DFT results

formula	space group	case	theory	remark	result
hydroxylated monoclinic HfO2(-111), with 2.3 terminal OH and 2.3 bridging OH per nm²	-	band of the torsion of OH bonded to Hf (mixed with the Hf-O stretch of OH bonded to Hf; 4 modes per cell) at the reacting site before the step O-H* + HfI4 → O-HfI3* + HI, 1.3 nm² cell	PBEsol	not checked against measurements; less sure, as it couples to atoms that were held	integrated IR absorption intensity per cell, polarised along the surface normal 28 km/mol
wurtzite Al0.75Sc0.25N with Gd on 2.08% of the cation sites	-	stress-free, one quasi-random Al35Sc12GdN48 cell	HSE06	not checked against measurements	lattice parameter a 3.235 Å; c-axis lattice parameter 5.019 Å
Al7 In1 N8	#8	substitutional Mo on the In site (Mo_In), an ordered alloy	HSE06	-	distance between Mo and its nearest neighbor N in the +3 charge state 1.85 Å; magnitude of the Mo displacement from its lattice site for defect charge +3 0.04 Å; distance between Mo and its nearest neighbor N in the +2 charge state 1.89 Å; magnitude of the Mo displacement from its lattice site for defect charge +2 0.06 Å; distance between Mo and its nearest neighbor N in the +1 charge state 1.96 Å; magnitude of the Mo displacement from its lattice site for defect charge +1 0.10 Å
F-terminated Si(100)-(2×1), one F per dimer atom	-	etch step (*Ge)2SiF2 + HF(g) → (*Ge)SiF3 + *GeH (HF breaking the Si-Ge back bond; once the site has reacted with 1 F2; Ge in place of three of the site's Si neighbours), 1.18 nm² cell	HSE06-D3(BJ)//r2SCAN+rVV10 with a ωB97M-V cluster correction	not checked against measurements	adsorption energy before reaction (negative if bound) -0.29 eV; ΔE from the separated reactants to the product -1.09 eV
surface reaction SiI3N(CH3)2(a) → SiI2N(CH3)2(a) + I(a) on the Si termination of hexagonal MoSi2(10-11)	-	-	harmonic transition-state theory on RPBE//rev-vdW-DF2	the surface itself rearranges	log10 kb (s⁻¹ per site, unit coverages) at 300 °C 3.0; log10 of the reaction probability per gas-surface collision at 300 °C -13.4
bare NiAl(110)	-	C atom (bonded to 3 H and C; one of 4 alike) of intact adsorbed Si(OEt)4, coverage 1.08 per nm²	r2SCAN on r2SCAN+rVV10 geometries	partly dissociated, with a bond stretched by over 18%	ground-state q_Bader(C) 0.02 e; spread of the C 1s initial-state shifts across like atoms (highest minus lowest) 0.40 eV
SiO2(101) (α-cristobalite, single SiOH: 4.9 nm⁻²)	-	O atom (in C8H8O2Ru; bonded to C; accepting an H bond from O; one of 2 alike) of the adsorbed product of the step Ru(chd)(CO)3 → Ru(chd)(CO)2* + CO (chd = 1,3-cyclohexadiene), coverage 0.61 per nm²	r2SCAN ΔSCF on r2SCAN+rVV10 geometries	its lab check passed, but had no case like this; the product may have lower forms	O 1s XPS binding energy referred to the vacuum level of the surface before adsorption and calibrated to a single measured peak 538.24 eV; O 1s core-level shift with respect to the substrate line 0.27 eV; initial-state O 1s chemical shift referenced to the substrate signal 1.05 eV; final-state contribution to the O 1s core-level shift relative to the substrate peak -0.78 eV
gaseous AlH(OH)2	-	name: hydridodihydroxoaluminium	ωB97M-V//ωB97X-D3(BJ)	the ion is at best metastable	Al 3p character of the excess-electron orbital in the relaxed anion 47 %; Al 3s character of the excess-electron orbital in the relaxed anion 20 %; O 2p character of the excess-electron orbital in the relaxed anion 10 %; H 1s character of the excess-electron orbital in the relaxed anion 5 %; excess-electron orbital weight outside the occupied free-atom shells (relaxed anion) 17 %; RMS orbital radius of the additional electron in the relaxed negative ion 2.4 Å
AlCl3 on Mo(110)	-	-	RPBE//rev-vdW-DF2	the same calculation in rev-vdW-DF2 missed its lab check; some starts fell apart, so it may be short-lived	E_ads (negative if bound) -1.31 eV; formation energy referenced to solid Al and gas-phase HCl and H2 -4.20 eV
O-site N dopant in low-density a-InGaZnO4 (5.24 g/cc)	-	at an O site originally bonded to Ga at 1.81 Å, Ga at 1.85 Å, Zn at 2.01 Å, Fermi level at the conduction band minimum, against ½N2 and ½O2	DD-PBE0	a learned potential made the glass; not checked against measurements, and a related check on crystals missed; one site in one model; may include the glass's own relaxation	formation energy in charge state +1 6.46 eV
gaseous GeMe(NH2)2⁻	-	singlet, anion of: diamido(methyl)germanium	ωB97X-D3(BJ)	-	stockholder (Hirshfeld) charge on Ge -0.07 e; q_Hirshfeld(CH₃) -0.28 e; Hirshfeld partial charge of each amido group -0.32 e
amorphous In-Ga-Zn oxide (In:Ga:Zn = 5:1:6)	-	In atom (bonded to 5 O and 1 H; to 5 O without the defect; 2.18 Å from the defect) at interstitial H (charge -1; as H on metal; nearest metals In at 1.9 Å, In at 2.0 Å, In at 2.2 Å, Zn at 2.9 Å and In at 3.5 Å)	LAK on r2SCAN geometries	such values missed their lab check, which had only other elements; a learned potential made the glass; usually not the lowest form at this charge; includes a lasting rearrangement of the glass	C_Q (e²qQ/h) of ¹¹⁵In -263 MHz
splitting of chemisorbed SiBrI3 into adsorbed SiI3 and a bromine adatom on Si-terminated Mo3Si(110)	-	-	optB88-vdW//rev-vdW-DF2	not checked against measurements	reaction energy at infinite separation of the adsorbed species -0.38 eV
Ni-doped Σ3 (112)[1-10] symmetric tilt grain boundary of fcc Cu	-	substituting for Cu 3.2 Å from the boundary plane, one solute atom per 0.63 nm²	r2SCAN	this method missed its lab check	energy change on moving the solute from a substitutional site in bulk Cu to the segregation site 0.00 eV
AlH(CH3)Br adsorbed on Al-terminated Al3Ti(110)	-	-	rev-vdW-DF2	this method missed its lab check on binding energies	Gibbs free energy change on adsorption (harmonic) at 200 °C and 10 Pa -0.50 eV; Gibbs free energy change on adsorption (harmonic) at 300 °C and 10 Pa -0.23 eV; Gibbs free energy change on adsorption (harmonic) at 400 °C and 10 Pa 0.03 eV
tetragonal (P42/nmc) HfO2 with Mg on 6.25% of the cation sites and compensating vacancies on 3.12% of the O sites	-	clamped to the polar phase's (111) plane at +2% biaxial strain, in its own lowest orientation, one quasi-random Hf30Mg2O62 cell	HSE06 on r2SCAN+rVV10 geometries	not checked against measurements; the tetragonal cell is distorted, and is tetragonal only on average	calculated energy band gap (counting any defect levels) 5.8 eV
clean tungsten (110) surface	-	reaction [C5H7O2]* + HfI4 → I* + [C5H7O2]HfI3* at a full inhibitor layer of acetylacetone (enol) (bound by Hacac → C5H7O2* + ½ H2; 2.7 per nm²), 1.48 nm² cell	rev-vdW-DF2//r2SCAN+rVV10	not checked against measurements	ETS relative to the separated reactants 1.08 eV; barrier height measured from the adsorbed state 1.55 eV; ΔE_rxn (separated reactants → adsorbed products) -0.15 eV
pair of neutral N and Lu atoms in vacuum	-	lowest electronic state found, classical scattering by the repulsive part of the potential, by centre-of-mass energy	scalar-relativistic MP2	not checked against measurements; less sure, as one determinant describes the pair poorly	elastic momentum-transfer cross section Qm at 100 eV 2.58 Å²; elastic momentum-transfer cross section Qm at 300 eV 1.61 Å²; elastic momentum-transfer cross section Qm at 1000 eV 0.832 Å²; elastic momentum-transfer cross section Qm at 3000 eV 0.398 Å²
interstitial O in non-crystalline Ga-Zn oxide of metal ratio Ga:Zn = 5:1	-	at a site where it rests at charge 0 as a peroxide ion, with O bonded to Zn at 2.05 Å, Ga at 2.11 Å, Ga at 2.34 Å, and O bonded to Ga at 1.83 Å	r2SCAN	a learned potential made the glass; not checked against measurements, and a related check on crystals missed; a single hole may be bound too weakly; one site in one model	Ec − ε(0/−) 1.34 eV; Ec − ε(−/2−) 1.45 eV; ε(0/−) − Ev 0.92 eV; ε(−/2−) − Ev 0.81 eV
O vacancy holding one H in amorphous Ga-Zn oxide (Ga:Zn = 1:2)	-	charge -1, with H bonded to Ga at 1.68 Å, Zn at 1.73 Å, and 2.62 Å from the nearest O	r2SCAN	a learned potential made the glass; this method's wavenumbers just missed their lab check	wavenumber of the stiffest harmonic H mode 1544 cm⁻¹; Bader net charge on hydrogen -0.43 e
H3O⁺-mediated Ga–As bond hydrolysis in Ga(OH)2(H2O)–AsH2 (GaAs cluster model) in aqueous solution	-	1 further explicit water, etchant at 1 mol/L, hydrolysis	r2SCAN-D4/SMD//B3LYP-D4	this method missed its lab check; the metal has fewer neighbors than in many solids, so may react far more easily than its film; the metal may hold too few waters; with so few waters the separated reactants lie too high, so the etchant seems too reactive; ωB97M-V's barriers on metals are below measured ones	Gibbs free energy of activation ΔG‡ at 25 °C for the greatest climb from the reactants or any previously reached minimum 61.0 kJ/mol; log10 of the Eyring rate constant per bond (s⁻¹) at 25 °C and 1 M etchant 2.1
amorphous Si3N4 with 4.3 NH2 and 4.3 NH per nm²	-	reaction imidazole → N2C3H3* + H* (by N-H scission, opening one of the surface's Si-N bonds), 1.16 nm² cell, gas at 10 Pa	transition-state theory on HSE06-D3(BJ)//r2SCAN+rVV10	r2SCAN+rVV10 missed its lab check on sticking probabilities; its edge-sharing tetrahedra may be unusually reactive; one patch of a glass that a learned potential made; the product can fall back, so it assumes a further step that takes 1 s; the slab has a lower form	base-10 logarithm of the per-site net rate in s⁻¹ at 150 °C, assuming no competing reactions -4.8; base-10 logarithm of the per-site net rate in s⁻¹ at 250 °C, assuming no competing reactions -6.3; base-10 logarithm of the per-site net rate in s⁻¹ at 350 °C, assuming no competing reactions -7.4; base-10 logarithm of the per-site net rate in s⁻¹ at 450 °C, assuming no competing reactions -8.1
the gas-phase protolysis Zn(C2H5)2 + (CH3)2NNH2 → Zn(CH3N(CH3)NH)(C2H5) + C2H6	-	-	PBE0-D3(BJ)//ωB97X-D3(BJ)	-	enthalpy of reaction at 298 K -48.1 kJ/mol
fluorinated alpha-Al2O3(0001), 15.3 F/nm²	-	reaction Al* + F* + Hhfac(g) → Al(hfac)* + HF(g) at a top Al atom (originally bonded to 3 O and 3 F), 1.37 nm² cell	rev-vdW-DF2//r2SCAN+rVV10	not checked against measurements; a state may be metastable	ΔE of ligand uptake 1.76 eV